We ran DFT (PBEsol) on CsZnSb (space group P-6m2) (remark: doubtful) and found that its ε<sub>s</sub> is 18.1. We ran r²SCAN+D4 on Rb2Li2ThO4 (space group C2/m) and found that its ε<sub>s</sub> is 10.5. When In<sub>2</sub>TeS (space group Pmn2<sub>1</sub>) is calculated with DFT (PBEsol) (remark: doubtful), the ε<sub>s</sub> is 24.2. When RbIrSe2 (space group R3m) is calculated with DFT (PBEsol) (remark: doubtful), the ε<sub>s</sub> is 12.2. When AcKSe<sub>2</sub> (space group R-3m) is calculated with r2SCAN meta-GGA, the ε<sub>s</sub> is 10.9. When Hf3Ge3N8 (space group R-3m) (+1.5% biaxial strain in the (11-20) plane) is calculated with DFT (PBEsol), the ε<sub>s</sub> is 28.7. When CaO2 (space group Immm) is calculated with r2SCAN meta-GGA, the ε<sub>s</sub> is 8.9. When LiLaTe<sub>2</sub> (space group R-3m) is calculated with r2SCAN meta-GGA, the ε<sub>s</sub> is 22.3. We ran r²SCAN+D3(BJ) on K2NaSbO4 (space group I-4) and found that its ε<sub>s</sub> is 12.9. We ran r2SCAN meta-GGA on Ag2AlBS4 (space group I-4) (-1.5% biaxial strain in the (001) plane) and found that its ε<sub>s</sub> is 8.3. When Li<sub>3</sub>InAl<sub>2</sub>Te<sub>6</sub> (space group I-4) is calculated with r2SCAN meta-GGA, the ε<sub>s</sub> is 8.2. We ran r2SCAN meta-GGA on RbLiBr<sub>2</sub> (space group Immm) (P = 3 GPa) and found that its ε<sub>s</sub> is 5.2. We ran DFT (PBEsol) on NaGaS2 (space group P-3m1) and found that its ε<sub>s</sub> is 16.2. We ran r2SCAN meta-GGA on BaPdS<sub>2</sub>O<sub>6</sub> (space group C2/c) (lattice fixed to that of BaPdSe<sub>2</sub>O<sub>6</sub>) and found that its ε<sub>s</sub> is 8.6. We ran DFT (PBEsol) on FrKI<sub>2</sub> (space group R-3m) ((0001) in-plane biaxial strain of +3%) and found that its ε<sub>s</sub> is 6.0. When BaCu<sub>2</sub>S<sub>2</sub> (space group I4<sub>1</sub>/amd) is calculated with r²SCAN+D3(BJ), the ε<sub>s</sub> is 12.1.